Calculated properties

monoclinic HfO2 (P21/c), La on Hf's site next to Nb on Hf's site, charge +2, spin 1, about C1 symmetry, nucleus: Hf with 7 O at 2.02 to 2.51 Å, 6.39 Å from the atom with the most spin by DD-PBE0 on HSE06 geometries (remark: the isotropic part lacks core polarization) => isotropic ¹⁷⁷Hf hyperfine coupling a -10.4 MHz, axial ¹⁷⁷Hf hyperfine coupling b (A∥ = a + 2b) -0.45 MHz